Relaxed structures from a DFT study of an As vacancy near the interface of Al2O3 on As-terminated In0.5Ga0.5As(001)

They can include metastable forms and reference structures, such as a clean host or a free molecule. Learned potentials proposed many of the starting structures, and made any amorphous part.

A periodic cell (Al116As111Ga48H8In48O162, charge +1), relaxed in HSE06:
493
Lattice="11.849 11.7451 0 -11.849 11.7451 0 -0.5169 -0.4714 31.2563" pbc="T T T"
As 4.174 4.748 0.232
As -10.975 12.418 0.249
As 0.934 12.496 0.227
As -3.886 13.847 0.187
As 7.95 13.819 0.226
As 4.152 16.483 0.195
As -3.741 7.767 0.303
As -3.72 19.498 0.263
H 5.273 5.787 0.403
As -1.191 16.6 0.376
H 5.254 17.516 0.378
As -1.228 4.867 0.493
As 0.679 18.26 0.489
As 0.646 6.527 0.589
As -8.406 9.345 0.616
As 9.613 9.71 0.631
As 3.448 9.354 0.654
As -2.248 9.713 0.652
In 5.789 8.735 1.545
In -0.045 14.521 1.549
In -0.052 2.748 1.568
In -6.078 8.746 1.553
Ga -9.202 11.465 1.616
Ga 2.66 11.492 1.617
Ga -3.315 11.771 1.747
In -6.099 14.685 1.659
In 5.724 14.702 1.662
Ga 8.531 11.756 1.753
Ga 2.637 5.737 1.93
Ga -2.865 5.955 1.94
In -0.171 8.644 1.935
Ga 2.633 17.477 1.9
Ga -2.835 17.685 1.858
In -0.141 20.37 1.87
As -7.726 13.069 2.994
As 4.125 13.073 3.013
As -4.483 4.406 3.134
As 10.085 13.138 3.121
As -1.759 13.162 3.102
As -4.457 16.158 3.104
As 4.202 7.214 3.191
As -4.606 10.197 3.199
As 7.253 10.175 3.2
As 4.189 18.954 3.181
As 1.428 4.109 3.293
As 1.403 10.159 3.32
As 1.42 15.87 3.283
As 1.4 21.873 3.314
As -1.696 19.044 3.498
As -1.72 7.324 3.561
In -6.193 11.684 4.636
In 5.664 11.671 4.635
Ga -3.153 14.589 4.592
Ga 8.692 14.575 4.602
In 5.731 5.726 4.684
Ga 2.814 8.651 4.693
In -0.259 11.647 4.666
In 11.594 11.62 4.668
Ga -8.985 14.471 4.683
Ga 2.847 14.478 4.682
In 5.706 17.477 4.697
Ga 2.808 20.384 4.696
In -0.119 5.649 4.762
Ga -3.215 8.789 4.796
Ga 8.659 8.752 4.766
In -0.123 17.399 4.762
As -7.709 10.166 6.141
As 4.144 10.165 6.149
As -10.415 13.031 6.124
As 1.42 13.049 6.137
As -4.523 13.112 6.081
As 7.324 13.095 6.09
As -1.809 4.242 6.158
As 4.193 4.215 6.159
As -4.57 7.234 6.167
As 1.461 7.181 6.17
As -1.799 10.217 6.208
As 10.05 10.182 6.203
As -1.809 15.991 6.163
As 4.169 15.958 6.165
As 1.453 18.92 6.178
As -4.549 18.965 6.164
In -0.157 2.78 7.583
Ga 2.813 5.702 7.61
Ga -3.166 5.763 7.602
In -6.129 8.712 7.646
In -0.17 8.675 7.596
In 5.734 8.699 7.64
Ga -9.073 11.587 7.638
Ga 2.769 11.593 7.634
Ga -3.166 11.681 7.621
Ga 8.683 11.65 7.617
In -6.07 14.527 7.647
In -0.171 14.536 7.61
In 5.762 14.517 7.638
Ga 2.793 17.441 7.621
Ga -3.16 17.5 7.622
In -0.176 20.403 7.615
As -4.522 4.29 9.078
As 1.428 4.255 9.064
As -1.785 7.224 9.067
As 4.158 7.177 9.077
As -10.43 10.116 9.102
As 1.417 10.126 9.103
As -4.496 10.179 9.079
As 7.347 10.165 9.096
As -7.681 13.055 9.101
As -1.783 13.102 9.097
As 4.154 13.051 9.105
As 10.088 13.079 9.062
As -4.507 16.03 9.113
As 1.407 16.011 9.095
As 4.142 18.924 9.067
As -1.785 18.952 9.101
In -0.167 -0.128 10.544
Ga -3.123 2.819 10.492
Ga 2.792 2.792 10.54
In -0.199 5.721 10.505
Ga 2.789 8.622 10.544
In -0.184 11.617 10.546
Ga 2.783 14.539 10.547
Ga 2.781 20.355 10.546
In 5.717 5.723 10.588
Ga -3.134 8.712 10.554
Ga 8.716 8.704 10.579
In -6.06 11.617 10.586
In 5.763 11.601 10.593
Ga -3.128 14.575 10.574
In -0.209 17.462 10.572
In 5.712 17.48 10.563
As -1.77 4.237 11.982
As -4.526 7.219 11.987
As 1.385 7.164 11.991
As -7.612 10.03 11.956
As 4.2 10.049 12.004
As -1.751 10.167 12.045
As 10.108 10.174 12.05
As -10.433 13.108 12.003
As 1.382 13.121 12.012
As 7.379 13.14 11.992
As 4.142 15.981 12.046
As 1.376 18.928 12.039
As -4.53 18.957 12.025
As 4.144 4.226 12.073
As -4.493 13.142 12.063
As -1.752 15.969 12.09
Ga -8.969 11.562 13.274
Ga 2.802 11.584 13.314
Ga -3.175 5.706 13.381
Ga -3.172 17.472 13.449
In -0.185 2.83 13.519
Ga 2.681 5.66 13.475
In -0.162 8.649 13.487
Ga -3.067 11.716 13.499
Ga 8.776 11.733 13.467
In 5.813 14.569 13.524
Ga 2.692 17.394 13.48
In -0.16 20.443 13.542
In -6.06 8.633 13.575
In 5.771 8.63 13.599
In -6.105 14.539 13.612
In -0.159 14.532 13.639
As -1.847 7.131 14.84
As -10.291 10.238 14.821
As 1.456 10.216 14.824
As 4.159 12.998 14.782
As 4.025 7.1 14.949
As -4.406 10.242 14.897
As 7.423 10.275 14.883
As -7.731 12.918 14.887
As 4.081 18.812 14.895
As -1.847 18.932 14.907
As -4.502 4.384 15.021
As -1.681 1.358 15.083
As 1.373 4.239 15.081
As -4.489 16.08 15.065
As -1.697 13.05 15.176
As 1.409 15.997 15.16
Ga -8.894 8.78 16.248
Ga -3.02 8.742 16.297
Ga 2.869 8.839 16.307
Ga 8.931 8.931 16.308
Ga -9.493 13.97 16.334
Ga -3.104 2.914 16.433
In -0.313 5.765 16.445
In -6.132 11.501 16.425
In 5.624 11.531 16.351
Ga 2.81 14.264 16.418
In 5.613 5.701 16.495
In -11.574 11.853 16.474
Ga -3.123 14.611 16.529
In 5.566 17.408 16.544
In -0.273 17.587 16.49
In -0.048 11.474 16.618
As -5.191 7.887 17.485
As 0.769 7.942 17.484
As 6.63 7.99 17.493
As 0.822 19.803 17.47
As -7.563 15.144 17.616
H 8.451 12.035 17.706
As 7.345 13.076 17.703
As -7.077 9.463 17.833
As 2.171 12.298 17.77
As 4.613 15.228 17.763
As -1.169 9.425 17.915
As 4.721 9.585 17.876
H -3.464 12.091 17.948
As -4.551 13.146 17.902
As -0.968 21.471 17.852
As -1.836 4.51 18.239
As -1.815 16.246 18.206
H 1.086 7.627 18.931
H 1.145 19.529 18.926
Al 3.056 15.702 19.436
Al 2.982 3.949 19.463
Al -7.224 13.623 19.642
O -2.188 11.436 19.722
O 1.447 16.402 19.737
O 1.407 4.649 19.844
O 9.626 11.469 19.818
O -7.159 11.947 19.818
Al -0.127 15.48 19.835
O -4.999 17.621 19.8
O 0.078 1.983 19.879
Al -0.172 3.777 19.882
O -4.933 5.856 19.861
Al -4.879 7.794 19.895
Al 6.896 7.837 19.891
O 0.035 13.696 19.909
Al -3.232 17.426 19.865
Al -3.183 5.624 20.037
O -4.861 9.575 20.144
Al 1.619 12.805 20.053
Al 7.46 13.476 20.107
O 6.952 9.597 20.227
O -8.928 14.038 20.243
O 4.513 12.091 20.318
O -3.08 19.185 20.339
Al -1.452 1.128 20.376
O -2.761 2.394 20.378
O -3.044 7.419 20.424
Al -1.396 12.753 20.438
Al -3.483 10.639 20.493
Al -4.394 13.508 20.492
O -2.658 14.03 20.466
O 3.858 16.922 20.55
O 3.793 5.147 20.587
Al 8.329 10.673 20.579
Al -6.168 10.784 20.561
Al 5.615 10.805 20.601
O 2.789 14.257 20.67
O -5.949 14.439 20.667
O 6.138 14.52 20.723
Al -10.359 13.119 20.846
Al 4.538 13.701 20.768
Al -6.336 5.729 20.906
Al 5.449 5.734 20.855
O 7.112 11.915 20.92
O -4.695 11.841 21.003
Al 2.169 17.591 21.025
Al 2.111 5.829 21.103
O -6.363 7.503 21.086
O 5.445 7.492 21.105
O -10.841 11.523 21.258
O 1.161 11.664 21.271
O 2.627 7.512 21.413
O 2.632 19.282 21.407
O -3.069 16.642 21.478
O -0.661 3.884 21.637
O 0.355 6.447 21.591
O -0.659 15.561 21.576
O 0.415 18.082 21.586
O -3.059 4.846 21.657
Al -1.985 8.23 21.652
Al -2.099 19.895 21.651
O -0.305 8.939 21.805
O -2.713 9.845 21.866
O 9.067 9.782 21.936
Al -2.468 15.029 21.933
O -0.413 20.517 21.918
Al -2.425 3.117 22.048
Al -7.682 8.326 21.971
Al 4.13 8.313 22.021
O 4.726 10.026 22.014
O -7.14 10.086 21.962
O -1.381 1.249 22.128
O -1.31 12.456 22.223
Al 1.077 7.916 22.344
Al 0.632 10.449 22.342
O -5.607 16.81 22.347
Al 0.51 22.063 22.349
O 1.365 2.238 22.436
O -5.565 5.088 22.424
O -4.148 14.23 22.393
Al -5.856 15 22.402
Al 1.063 19.538 22.41
O 4.466 14.36 22.51
Al 6.264 15.026 22.474
O 2.062 16.51 22.477
O 1.901 4.833 22.623
Al 0.265 16.665 22.607
Al 0.093 5.117 22.677
O 7.863 14.188 22.705
Al 2.761 14.929 22.694
O -7.547 14.627 22.838
Al -3.929 17.459 22.787
Al -3.864 5.852 22.924
Al 2.646 3.31 22.986
O -2.514 7.142 22.995
O 1.932 9.448 22.983
O -2.826 18.879 22.975
O -10.04 9.377 23.06
Al -0.273 2.059 23.153
Al -2.122 10.849 23.195
Al -0.416 13.582 23.27
O 1.241 14.232 23.261
Al 9.557 10.415 23.476
Al -7.066 11.005 23.557
Al 4.753 10.95 23.589
O -1.809 14.666 23.612
O -7.732 7.74 23.679
O 4.021 7.722 23.731
O -5.963 12.535 23.665
O -0.606 22.523 23.747
O -1.607 3.075 23.797
O -0.447 10.746 23.808
O 5.903 12.417 23.811
O -3.38 11.816 23.958
Al 7.505 13.107 24.046
Al -4.378 13.3 23.951
O 1.153 7.41 24.069
O 8.423 11.581 24.097
O 3.529 12.265 24.109
O 1.258 18.958 24.087
O -4.743 7.078 24.181
O -8.301 12.283 24.2
O -5.717 10.067 24.339
O -5.567 14.889 24.301
O 6.142 14.863 24.32
O -3.48 16.554 24.275
O -0.393 16.849 24.266
O -3.528 4.866 24.424
O -0.415 5.266 24.402
O 6.018 9.888 24.395
Al -7.175 13.678 24.409
Al 4.653 13.674 24.423
Al -9.278 8.548 24.536
Al 2.499 8.632 24.549
O -2.806 9.473 24.476
O -4.934 18.471 24.51
Al -3.045 7.745 24.601
O 8.856 9.217 24.643
O 3.238 15.047 24.588
O 0.402 1.407 24.66
Al -6.439 7.181 24.738
Al -3.218 19.205 24.705
O 2.748 3.295 24.794
O -8.086 9.962 24.815
Al -1.881 15.982 24.837
Al 5.179 7.075 24.866
O 3.686 9.983 24.863
Al -4.131 10.499 24.917
O 0.01 13.166 24.95
Al -1.886 4.353 24.982
Al 7.549 10.329 25.032
Al -5.202 16.526 25.014
Al -5.168 4.615 25.088
O 4.886 5.346 25.222
Al -11.907 11.57 25.235
Al 1.54 14.18 25.161
O 5.128 17.224 25.222
Al 0.842 17.719 25.326
Al 0.687 6.326 25.367
Al -0.134 11.495 25.373
Al 1.514 2.313 25.669
Al -8.8 11.412 25.706
Al 2.984 11.487 25.672
O -3.969 13.412 25.771
O 7.911 13.385 25.819
Al 3.622 16.363 25.782
Al 3.414 4.589 25.895
O -10.516 10.75 25.858
O 1.333 10.752 25.928
O 2.517 17.662 25.936
O 2.264 5.848 26.025
O -2.288 7.041 25.962
Al -6.502 9.835 25.952
Al 5.175 9.782 26.026
O -2.278 18.595 25.98
O 4.932 13.709 26.249
O -6.969 13.867 26.219
O 0.998 15.508 26.178
O -6.516 8.082 26.279
O 2.151 8.412 26.303
O 2.437 13.089 26.261
O 2.224 20.206 26.287
O 5.158 8.027 26.35
O 10.496 12.003 26.392
O -1.988 15.19 26.404
O -2.069 3.535 26.537
O -1.514 11.843 26.462
O -9.36 12.914 26.537
O 0.683 3.418 26.613
O -4.702 10.212 26.552
O 6.958 10.156 26.643
Al -2.365 13.426 26.583
Al -2.346 1.753 26.654
Al 6.545 14.088 26.737
Al -5.307 14.195 26.652
O 6.795 15.852 26.748
O -5.032 15.96 26.673
O -7.374 11.093 26.856
O 4.347 11.108 26.89
O 0.312 18.447 26.868
O 0.192 6.817 26.995
Al -1.251 19.277 27.214
O -0.736 21.011 27.169
Al -1.413 7.649 27.349
O -0.741 9.314 27.299
Al 1.097 9.567 27.338
Al 1.111 21.307 27.287
O 3.511 15.611 27.425
Al 2.145 18.748 27.44
O 3.393 3.842 27.531
Al 2.045 6.991 27.537
Al 3.496 13.796 27.519
Al -8.339 13.785 27.683
Al 10.649 10.877 27.862
Al 1.109 15.428 27.936
Al -6.658 7.625 28.021
Al -1.201 10.904 27.985
Al 5.133 7.606 28.099
Al -4.104 10 28.209
O 3.824 18.285 28.238
Al 1.021 3.603 28.277
Al -5.119 4.876 28.337
O 3.754 6.519 28.278
O -3.345 8.441 28.316
Al 7.664 9.994 28.262
O -11.377 11.107 28.345
O -2.486 13.7 28.348
O -4.959 13.793 28.314
Al -2.166 15.474 28.265
Al -5.11 16.632 28.304
O -2.482 1.95 28.421
Al -2.198 3.734 28.397
O -5.267 6.618 28.43
O 6.543 6.61 28.446
O 8.412 8.459 28.367
O 0.487 11.179 28.363
O 6.887 13.762 28.398
O 9.031 11.146 28.521
Al -7.068 11.181 28.63
Al 4.741 11.236 28.65
O 1.851 13.906 28.59
O -0.5 15.862 28.628
O 1.76 20.205 28.615
O 1.761 8.498 28.664
O -2.792 11.137 28.682
O -3.398 16.685 28.72
O 1.682 17.035 28.687
O 1.887 2.117 28.83
O -3.438 4.927 28.817
O 1.604 5.297 28.815
O -7.148 9.158 28.764
O 4.675 9.171 28.792
O -1.488 18.515 28.82
O -0.575 4.102 28.914
O -1.559 6.761 28.916
O -7.332 13.049 28.934
O 4.451 13.1 28.882
Al 3.568 4.9 29.032
O -5.268 11.143 28.962
O 6.547 11.17 29.024
Al 3.599 16.645 28.957
Al -3.877 12.561 29.133
Al -3.394 18.609 29.103
Al -3.439 6.864 29.157
O -8.855 11.031 29.17
O 2.986 11.076 29.228
Al 7.981 12.546 29.176
O -6.43 15.842 29.165
O 5.409 15.853 29.196
Al -0.086 17.472 29.343
Al -10.301 12.144 29.395
Al 1.562 12.241 29.356
Al -0.154 5.764 29.461
Al -8.802 9.269 29.558
Al 3.037 9.317 29.608
Al -6.115 14.117 29.655
Al 5.669 14.114 29.679
H -2.342 9.441 30.478
H 9.496 9.467 30.453

A periodic cell (Al116As111Ga48H8In48O162, net moment 1 μB), relaxed in HSE06:
493
Lattice="11.849 11.7451 0 -11.849 11.7451 0 -0.5169 -0.4714 31.2563" pbc="T T T"
As 4.173 4.756 0.223
As -10.977 12.412 0.249
As 0.937 12.497 0.217
As 7.943 13.787 0.218
As -3.89 13.85 0.182
As 4.159 16.471 0.196
As -3.718 19.506 0.239
As -3.737 7.761 0.3
H 5.273 5.794 0.391
As -1.192 16.598 0.36
H 5.262 17.504 0.375
As -1.217 4.872 0.49
As 0.679 18.26 0.464
As 0.653 6.533 0.585
As -8.4 9.35 0.622
As 3.441 9.353 0.645
As -2.247 9.711 0.648
As 9.618 9.71 0.615
In 5.789 8.739 1.53
In -0.046 14.524 1.54
In -0.048 2.747 1.565
In -6.073 8.745 1.558
Ga -9.198 11.471 1.617
Ga 2.659 11.492 1.611
Ga -3.317 11.775 1.738
In -6.1 14.695 1.656
In 5.731 14.694 1.663
Ga 8.536 11.747 1.752
Ga -2.834 17.691 1.838
Ga 2.642 5.74 1.929
Ga -2.859 5.956 1.937
In -0.171 8.646 1.935
Ga 2.632 17.479 1.888
In -0.134 20.37 1.854
As -7.724 13.075 2.994
As 4.126 13.071 3.01
As -4.477 4.404 3.13
As 10.088 13.137 3.118
As -1.759 13.164 3.095
As -4.454 16.168 3.096
As 4.205 7.22 3.187
As -4.602 10.202 3.196
As 7.252 10.172 3.195
As 4.189 18.952 3.178
As 1.431 4.111 3.289
As 1.402 10.163 3.317
As 1.419 15.874 3.275
As 1.4 21.873 3.309
As -1.695 19.048 3.483
As -1.717 7.324 3.56
In -6.191 11.689 4.636
In 5.667 11.671 4.634
Ga -3.152 14.596 4.587
Ga 8.697 14.576 4.602
In 5.734 5.732 4.683
Ga 2.816 8.656 4.691
In 11.598 11.622 4.669
In -0.261 11.652 4.664
Ga -8.983 14.477 4.686
Ga 2.847 14.483 4.676
In 5.71 17.477 4.693
Ga 2.809 20.386 4.694
In -0.114 5.651 4.764
Ga -3.212 8.792 4.794
Ga 8.662 8.753 4.762
In -0.125 17.405 4.755
As -7.709 10.171 6.139
As 4.146 10.168 6.148
As -10.413 13.037 6.125
As -4.522 13.121 6.08
As 1.418 13.057 6.13
As 7.326 13.098 6.088
As -1.806 4.245 6.159
As 4.195 4.221 6.16
As -4.57 7.239 6.164
As 1.464 7.186 6.169
As -1.799 10.221 6.207
As 10.051 10.185 6.201
As -1.809 15.997 6.159
As 4.171 15.961 6.161
As 1.451 18.925 6.175
As -4.547 18.971 6.163
In -0.153 2.785 7.591
Ga 2.817 5.71 7.616
Ga -3.163 5.77 7.602
In -6.127 8.719 7.647
In -0.168 8.681 7.597
In 5.736 8.704 7.644
Ga -9.071 11.595 7.644
Ga 2.767 11.6 7.629
Ga -3.166 11.688 7.621
Ga 8.684 11.654 7.62
In -0.172 14.542 7.608
In 5.764 14.521 7.638
Ga 2.794 17.445 7.617
Ga -3.159 17.506 7.626
In -0.175 20.408 7.62
In -6.068 14.535 7.653
As -4.519 4.297 9.075
As 1.43 4.263 9.069
As -1.782 7.229 9.068
As 4.161 7.184 9.083
As -10.431 10.124 9.105
As 1.417 10.134 9.099
As -4.499 10.191 9.081
As 7.347 10.171 9.098
As -7.68 13.065 9.107
As -1.783 13.11 9.096
As 4.151 13.056 9.1
As 10.089 13.083 9.065
As -4.508 16.041 9.119
As 1.406 16.019 9.09
As 4.14 18.931 9.064
As -1.787 18.959 9.103
Ga -3.122 2.827 10.496
In -0.195 5.73 10.517
Ga 2.79 8.634 10.549
In -0.184 11.624 10.547
Ga 2.78 14.544 10.543
In -0.167 -0.122 10.557
Ga 2.796 2.805 10.556
In 5.72 5.735 10.607
Ga -3.13 8.724 10.553
Ga 8.714 8.71 10.589
In -6.059 11.629 10.598
In 5.756 11.605 10.594
Ga -3.127 14.583 10.578
In -0.209 17.469 10.576
In 5.713 17.488 10.56
Ga 2.78 20.36 10.551
As -1.763 4.237 11.989
As -4.525 7.231 11.982
As 1.39 7.175 11.997
As -7.617 10.039 11.959
As 4.204 10.051 12.01
As -10.43 13.115 12.009
As 1.381 13.129 12.012
As 7.373 13.148 11.984
As 4.137 15.991 12.038
As 1.369 18.941 12.041
As -4.528 18.97 12.041
As 4.143 4.243 12.091
As -1.75 10.177 12.05
As 10.106 10.179 12.056
As -4.498 13.161 12.07
As -1.753 15.981 12.09
Ga -8.974 11.565 13.293
Ga 2.803 11.589 13.313
Ga -3.169 5.719 13.373
In -0.175 2.833 13.542
Ga 2.688 5.688 13.508
In -0.157 8.658 13.494
Ga -3.07 11.733 13.5
Ga 8.767 11.744 13.468
In 5.807 14.577 13.513
Ga 2.686 17.404 13.475
Ga -3.169 17.48 13.47
In -6.059 8.643 13.574
In 5.773 8.639 13.63
In -0.164 14.54 13.637
In -6.104 14.561 13.641
In -0.166 20.451 13.565
As -1.845 7.135 14.847
As 1.459 10.229 14.835
As -10.315 10.261 14.84
As 4.156 13.009 14.781
As -4.408 10.255 14.896
As 7.444 10.278 14.9
As -7.746 12.938 14.896
As 4.079 18.82 14.889
As -1.859 18.954 14.932
As -4.511 4.405 15.006
As 4.053 7.102 14.992
As -1.666 1.337 15.087
As 1.394 4.234 15.103
As -4.51 16.126 15.086
As -1.708 13.071 15.181
As 1.402 16.009 15.157
Ga -8.903 8.792 16.236
Ga -3.019 8.756 16.291
Ga 2.879 8.85 16.32
In 5.637 11.545 16.34
Ga -3.108 2.91 16.369
In -0.296 5.765 16.442
Ga 8.917 8.928 16.402
In -6.14 11.519 16.419
Ga -9.506 13.943 16.418
Ga 2.798 14.276 16.41
Ga -3.145 14.645 16.527
In 5.559 17.42 16.544
In -0.279 17.599 16.5
In 5.611 5.711 16.634
In -0.059 11.494 16.615
In -11.573 11.845 16.581
As -5.197 7.905 17.476
As 0.765 7.953 17.49
As 6.637 8.039 17.513
As 0.853 19.787 17.489
As -7.561 15.108 17.621
H 8.45 12.075 17.673
As 7.349 13.12 17.689
As -7.085 9.477 17.822
As 2.16 12.316 17.766
As 4.605 15.23 17.761
As -1.173 9.439 17.913
As 4.72 9.642 17.906
H -3.454 12.102 17.933
As -4.547 13.152 17.905
As -0.941 21.444 17.889
As -1.839 4.509 18.248
As -1.82 16.276 18.231
H 1.072 7.635 18.939
H 1.208 19.489 18.933
Al 3.041 15.703 19.426
Al 2.977 3.925 19.451
Al -7.228 13.614 19.639
O -2.193 11.459 19.737
O 9.559 11.499 19.723
O 1.438 16.401 19.738
O 1.392 4.608 19.849
O -4.942 5.883 19.847
O -7.184 11.94 19.846
Al -0.14 15.485 19.847
O -4.966 17.645 19.827
O 0.055 1.939 19.945
Al -0.186 3.745 19.881
Al -4.906 7.825 19.885
Al 6.898 7.83 19.909
O 0.029 13.7 19.916
Al -3.193 17.486 19.916
Al -3.188 5.689 19.991
Al 1.61 12.802 20.054
Al 7.461 13.478 20.099
O -4.871 9.596 20.151
O 6.912 9.581 20.245
O 4.475 12.108 20.323
O -8.933 14.03 20.269
Al -1.469 1.084 20.353
O -3.058 7.464 20.409
O -3.081 19.249 20.412
O -2.732 2.358 20.481
Al -3.491 10.661 20.496
Al 8.282 10.655 20.484
Al 5.555 10.789 20.544
Al -1.405 12.776 20.457
Al -4.397 13.524 20.496
O -2.665 14.054 20.49
O 3.855 16.92 20.539
O 3.784 5.133 20.571
Al -6.175 10.795 20.586
Al 4.532 13.721 20.743
O 2.773 14.263 20.674
O -5.958 14.441 20.667
O 6.142 14.531 20.71
Al 5.447 5.725 20.837
Al -10.328 13.064 20.837
Al -6.346 5.745 20.891
O 7.086 11.911 20.86
O -4.704 11.858 21.015
Al 2.163 17.583 21.023
Al 2.11 5.801 21.094
O -6.374 7.516 21.086
O 5.42 7.48 21.096
O -10.759 11.46 21.248
O 1.146 11.646 21.258
O 2.607 7.486 21.412
O 2.634 19.265 21.415
O -3.068 16.668 21.51
O -3.073 4.934 21.632
O 0.343 6.405 21.587
Al -2.001 8.256 21.649
O -0.66 15.546 21.596
O 0.419 18.066 21.592
O -0.696 3.817 21.654
O -0.312 8.92 21.798
Al -2.12 19.996 21.76
O -2.715 9.872 21.871
O 9.116 9.938 21.897
O -0.381 20.516 21.934
Al -2.52 3.276 22.04
Al -7.697 8.324 21.987
Al 4.112 8.299 22.009
O 4.683 10.017 21.976
O -7.141 10.08 21.981
Al -2.487 15.052 21.966
O -1.363 0.871 22.172
O -1.321 12.483 22.244
Al 1.059 7.886 22.341
Al 0.631 10.434 22.336
O -5.632 16.805 22.341
O 1.328 2.179 22.432
O -5.572 5.102 22.413
O -4.166 14.236 22.404
Al -5.874 15.002 22.401
Al 1.064 19.505 22.432
Al 0.594 22.019 22.365
O 4.461 14.381 22.492
Al 6.227 15.04 22.465
O 2.066 16.503 22.477
O 1.892 4.779 22.602
Al 0.266 16.657 22.616
Al 0.103 5.072 22.665
O 7.838 14.229 22.694
Al 2.75 14.92 22.673
O -7.561 14.587 22.831
Al -3.958 17.489 22.808
Al -3.893 5.899 22.932
Al 2.629 3.253 22.97
O -2.529 7.168 22.991
O 1.917 9.419 22.981
Al 9.761 11.146 22.994
O -2.846 18.896 23.001
Al -0.307 1.974 23.119
O -9.976 9.329 23.074
Al -2.119 10.885 23.191
Al -0.437 13.626 23.287
O 1.24 14.228 23.266
Al 4.764 10.951 23.542
Al -7.063 10.986 23.575
O -1.824 14.701 23.646
O -1.669 2.972 23.723
O -7.715 7.717 23.692
O 4.013 7.704 23.723
O -5.965 12.514 23.694
O -0.532 22.515 23.729
O -0.444 10.748 23.799
O 5.888 12.441 23.758
O 8.464 11.656 24.023
O -3.384 11.83 23.965
Al 7.466 13.145 24.048
Al -4.389 13.309 23.959
O 1.136 7.373 24.061
O 3.524 12.26 24.086
O 1.278 18.925 24.108
O -4.734 7.075 24.194
O -8.31 12.259 24.206
O 6.07 9.923 24.314
O -5.707 10.046 24.348
O -5.602 14.88 24.306
O 6.141 14.856 24.315
O -3.517 16.527 24.261
O -0.374 16.837 24.272
O -3.517 4.841 24.391
O -0.43 5.187 24.382
Al -7.184 13.659 24.413
Al 4.64 13.666 24.411
Al 2.509 8.617 24.535
O -2.8 9.491 24.482
O -4.947 18.434 24.506
Al -3.036 7.769 24.604
Al -9.256 8.505 24.557
O 3.246 15.038 24.585
O 0.353 1.391 24.665
Al -3.196 19.194 24.75
O 2.73 3.267 24.781
Al -6.428 7.169 24.756
O 8.892 9.13 24.797
O -8.072 9.938 24.836
O 3.715 9.975 24.825
Al -1.894 4.264 24.942
Al 5.179 7.07 24.861
Al 7.673 10.283 24.909
Al -4.128 10.511 24.923
Al -1.905 16.064 24.872
O 0.004 13.179 24.96
Al -5.222 16.522 25.009
Al -5.151 4.593 25.095
O 4.862 5.343 25.227
Al -11.904 11.518 25.243
Al 1.546 14.176 25.156
O 5.153 17.209 25.231
Al 0.869 17.665 25.343
Al 0.664 6.285 25.353
Al -0.13 11.502 25.363
Al 2.998 11.468 25.648
Al 1.493 2.289 25.659
Al -8.799 11.388 25.717
O -3.975 13.419 25.776
O 7.898 13.373 25.817
Al 3.644 16.343 25.785
Al 3.395 4.569 25.883
O -10.507 10.718 25.873
O 1.338 10.746 25.909
O 2.554 17.651 25.946
O -2.228 18.4 25.94
O 2.242 5.826 26.01
O -2.291 7.053 25.96
Al -6.491 9.824 25.964
Al 5.256 9.821 25.953
O 2.443 13.074 26.247
O 4.934 13.694 26.237
O -6.984 13.853 26.226
O 1.022 15.522 26.172
O -6.497 8.068 26.295
O 5.192 8.061 26.326
O 2.153 8.407 26.284
O 2.244 20.179 26.307
O 10.498 11.961 26.394
O -1.992 15.205 26.412
O -2.062 3.473 26.503
O 6.991 10.25 26.545
O -1.518 11.845 26.45
O -9.375 12.896 26.531
O 0.68 3.409 26.602
O -4.698 10.217 26.559
Al -2.362 13.44 26.571
Al -2.358 1.691 26.656
Al 6.541 14.059 26.748
Al -5.32 14.193 26.652
O -5.052 15.957 26.67
O 6.811 15.824 26.751
O -7.368 11.084 26.864
O 4.36 11.089 26.861
O 0.335 18.404 26.886
O 0.186 6.805 26.974
Al -1.251 19.217 27.164
O -0.722 20.953 27.165
Al -1.405 7.645 27.343
O -0.741 9.311 27.289
Al 1.099 9.568 27.321
Al 1.115 21.266 27.297
O 3.532 15.591 27.426
O 3.37 3.828 27.525
Al 2.037 6.989 27.508
Al 3.499 13.775 27.51
Al 2.167 18.721 27.453
Al -8.35 13.769 27.677
Al 10.645 10.816 27.846
Al 1.114 15.422 27.934
Al -6.642 7.61 28.035
Al -1.206 10.904 27.969
Al 5.123 7.615 28.069
O 3.744 6.516 28.24
Al -4.105 10.001 28.218
Al 7.669 9.988 28.155
Al 1.022 3.589 28.267
Al -5.106 4.85 28.342
O -3.356 8.438 28.327
O 8.388 8.435 28.274
O 0.481 11.178 28.346
O -2.489 13.703 28.342
O -4.968 13.789 28.313
Al -2.171 15.482 28.262
Al -5.126 16.63 28.298
O 3.845 18.265 28.253
O -2.488 1.92 28.415
Al -2.196 3.698 28.372
O -5.253 6.592 28.435
O 6.52 6.607 28.439
O -11.385 11.062 28.35
O 6.888 13.735 28.405
O 9.037 11.115 28.508
O 1.751 8.489 28.646
Al -7.068 11.176 28.637
Al 4.74 11.198 28.621
O 1.851 13.896 28.576
O -0.496 15.863 28.619
O 1.771 20.173 28.631
O -2.791 11.138 28.68
O -3.414 16.685 28.714
O 1.701 17.017 28.687
O 1.872 2.093 28.82
O -3.42 4.903 28.803
O 1.597 5.282 28.813
O -7.138 9.143 28.773
O 4.661 9.163 28.793
O -1.501 18.506 28.794
O -0.581 4.085 28.897
O -1.556 6.756 28.908
O -7.343 13.041 28.936
O 4.452 13.073 28.87
Al 3.554 4.902 29.014
O -5.269 11.142 28.97
O 6.552 11.133 28.98
Al 3.615 16.621 28.96
Al -3.874 12.568 29.126
Al -3.408 18.612 29.068
Al -3.434 6.853 29.152
O -8.858 11.014 29.166
O 2.976 11.063 29.201
Al 7.97 12.498 29.17
O -6.448 15.836 29.155
O 5.422 15.827 29.201
Al 1.561 12.232 29.341
Al -0.081 17.483 29.309
Al -10.313 12.119 29.387
Al -0.162 5.744 29.46
Al -8.794 9.253 29.562
Al 3.022 9.307 29.596
Al -6.126 14.113 29.651
Al 5.666 14.083 29.679
H 9.489 9.478 30.434
H -2.335 9.436 30.476
